Computed values

formula & space group & method & result \\
\hline
CaTi2O4-type Fe$_3$O$_4$ & - & r²SCAN & Weiss temperature θ$_W$ -354 K \\
monoclinic Zr$_6$NbAl$_5$ & P2/m & r²SCAN & reflectance at 450 nm 53 %; reflectance at 550 nm 56 %; reflectance at 633 nm 58 %; reflectance at 650 nm 59 % \\
ScPtSi & P-62m & r²SCAN & formation energy from the elements -1.22 eV/atom \\
triclinic CaCo$_2$(P$_2$O$_7$)$_2$ & P1 & r2SCAN+U & C$_{11}$ 156 GPa; C$_{12}$ 55.1 GPa; C$_{13}$ 54.1 GPa; C$_{22}$ 187 GPa; C$_{23}$ 47.2 GPa; C$_{33}$ 138 GPa \\
Sr5Pd2Bi5 & C2/m & r2SCAN+rVV10 & nearest-neighbour Pd–Bi distance 2.78 Å; NN Bi–Bi separation 3.31 Å; nearest-neighbour Sr–Bi distance 3.33 Å; nearest-neighbour Sr–Pd distance 3.35 Å \\
cubic VMnIrAl & F$\bar{4}$3m & r²SCAN & average volume per atom 12.7 Å³/atom \\
BaCoF4 & I4/mcm & r2SCAN+U & magnetization 0.35 T \\
C5H5AgN2O2 & P21/c & r2SCAN+rVV10 & dE_g/dP 40.2 meV/GPa; calculated derivative of the band gap with respect to ln V -0.89 eV; calculated direct band gap deformation potential ∂E$_g$,dir/∂ln V -0.83 eV; bulk modulus of elasticity 22.2 GPa \\
tetragonal Co$_2$Rh$_9$Ir & P4/mmm & r²SCAN & formation energy from the elements 0.01 eV/atom \\
Ba3SrS4 & Cmmm & r2SCAN+rVV10 & hole effective mass along a 0.85 m_0; c-axis hole effective mass 0.86 m_0; m*$_h$,b 0.96 m_0 \\
tetragonal BaMgAu$_2$Ga & I$\bar{4}$m2 & r²SCAN & plasma energy ħω_p 4.63 eV; Fermi-surface rms average of v$_F$ 6.41 ×10⁵ m/s; ρ·λ 15.7 ×10⁻¹⁶ Ω m²; ω$_p$,min 3.36 eV; maximum Drude plasma frequency 5.15 eV; electrical resistivity times electron mean free path (ρ·λ) for transport along the best axis 12.8 ×10⁻¹⁶ Ω m² \\
rhombohedral LaZr$_2$Co$_9$ & R$\bar{3}$m & r²SCAN & average Bader volume per La atom 18.9 Å³; average Bader volume per Zr atom 14.0 Å³; average Bader volume per Co atom 13.7 Å³ \\
SrNi2Si & P63/mmc & r²SCAN & strontium 4d density of states at the Fermi energy per eV per strontium atom 0.32; nickel 3d density of states at the Fermi energy per eV per nickel atom 0.53; silicon 3p density of states at the Fermi energy per eV per silicon atom 0.41 \\
monoclinic SrBiSb & P2$_1$/m & r2SCAN+rVV10 & calculated energy gap including spin-orbit interaction 0.00 eV \\
tetragonal ScMgRh$_4$Al$_2$ & P4/mmm & r²SCAN & unscreened Drude plasma energy 4.27 eV; lowest of the three principal unscreened plasma energies 4.18 eV; −ε′/ε″ (633 nm) 0.02; total solar absorptance of an opaque surface 45 %; visible light transmittance of a 10 nm film 27 %; mean imaginary part of the interband dielectric function from 800 to 2500 nm 30 \\
trigonal LaCrTiO$_6$ & P$\bar{3}$1c & r2SCAN+U & dE_g/dP 3.2 meV/GPa; calculated derivative of the band gap with respect to ln V -0.47 eV; calculated direct band gap deformation potential ∂E$_g$,dir/∂ln V -0.66 eV; slope of ln(magnetic moment) vs. ln(volume) 0.86; bulk modulus of elasticity 146 GPa \\